Compound & Space group & Case & Theory & Mean distance to the nearest neighbour [Å] & Distance between the film's outermost nuclei [Å] & Shortest distance between two atoms [Å] \\
\hline
rhombohedral Co2 Fe2 Ge1(0001) surface & R-3m, No. 166 & thickness t = 12.4 Å & r²SCAN & 2.387 & 11.30 & 2.345 \\
orthorhombic ordered Cd$_{0.5}$Zn$_{0.5}$S$_{0.5}$Se$_{0.5}$(100) surface & Pmn2$_{1}$, No. 31 & thickness t = 6.1 Å & HSE & 2.372 & 4.341 & 2.253 \\
tetragonal Ag1 Hf1 Nb1(100) surface & P4/nmm, No. 129 & thickness t = 8.5 Å & r²SCAN & 2.807 & 6.970 & 2.693 \\
orthorhombic O4 Ti1 V1(100) surface & Pmma, No. 51 & thickness t = 3.8 Å & r²SCAN & 1.805 & 2.226 & 1.740 \\